Simulation summary

PET-OMAD-S (machine-learned potential) run on ScAg2Ga (space group P4/mmm) finished: energy of formation = -0.21 eV per atom
OFR2 run on Mo3C2P (space group R32) finished: energy of formation = -0.20 eV per atom
DFT-r2SCAN run on Mg3ZnS4 (magnesium zinc sulfide) (space group R-3m) finished: energy of formation = -1.42 eV per atom
DFT-PBEsol run on Mg2Zn2S3Te (space group R3m) finished: energy of formation = -0.89 eV per atom